| Formula | Space group | Case | Method | Remark | Result |
|---|---|---|---|---|---|
| Mg14AgIn | P4/mmm | neutral Mg vacancy (site 2 of 5), 32-atom cell | optPBE-vdW | - | density of states within about 0.4 eV of the Fermi level 0.444 states/eV per atom |
| Hf3NbMo2N6 | R3 | W substituting for Nb, 1 in 4 | v2-sregTM | - | density of states within about 0.4 eV of the Fermi level 0.265 states/eV per atom |
| C11b Ti2Pd | - | - | optB88-vdW | - | density of states within about 0.4 eV of the Fermi level 0.811 states/eV per atom |
| Ca2Cu4GaSi3 | P-4m2 | neutral Ca-on-Cu antisite (site 1 of 3), supercell size: 30 atoms | r²SCAN+SOC | - | density of states within about 0.4 eV of the Fermi level 0.362 states/eV per atom |
| Ti3Ni4 | R-3 | Pt dopant on a Ni site (8-fold site), 1 out of 16 | HSE | - | density of states within about 0.4 eV of the Fermi level 0.499 states/eV per atom |
| Zr6NbMoC8 | C2/m | - | r²SCAN | - | density of states within about 0.4 eV of the Fermi level 0.235 states/eV per atom |
| NaCl-type lanthanum antimonide | - | neutral Sb vacancy, supercell size: 32 atoms | GGA-PBEsol | - | density of states within about 0.4 eV of the Fermi level 0.333 states/eV per atom |
| La3YAu4Ge4 | C2/m | - | HSE | - | density of states within about 0.4 eV of the Fermi level 0.345 states/eV per atom |
| Ir3Co | Pmmm | - | WC | - | density of states within about 0.4 eV of the Fermi level 1.128 states/eV per atom; spin polarisation near the Fermi level -5.93 %; largest spin moment on one atom 1.137 μB |
| Sc2Pd8Te | P4/mmm | Ta dopant on a Sc site, 1 out of 6 | GGA-PBEsol | - | density of states within about 0.4 eV of the Fermi level 0.276 states/eV per atom |
| BaSr8Ca4 | I4/m | - | HSE03 | - | density of states within about 0.4 eV of the Fermi level 1.108 states/eV per atom |
| MnRu15Si8 | Cm | - | MS-PBEl | - | density of states within about 0.4 eV of the Fermi level 0.706 states/eV per atom; spin polarisation near the Fermi level -1.14 %; largest spin moment on one atom 2.954 μB |
| Ti2PtSi2 | P4/mbm | - | r²SCAN+SOC | - | density of states within about 0.4 eV of the Fermi level 0.562 states/eV per atom |
| Zr12AlIn5N6 | P-62m | - | SCAN+rVV10 | - | density of states within about 0.4 eV of the Fermi level 0.383 states/eV per atom |
| WAlO4 | Cmmm | Mo dopant on a W site, 1 out of 4 | r²SCAN | doubtful: the cell's symmetry or starting geometry may have kept it from a lower structure | density of states within about 0.4 eV of the Fermi level 0.190 states/eV per atom |
| Y4AlS3 | Cmmm | Cd dopant on an Al site, 1 out of 4 | LDA | - | density of states within about 0.4 eV of the Fermi level 0.401 states/eV per atom |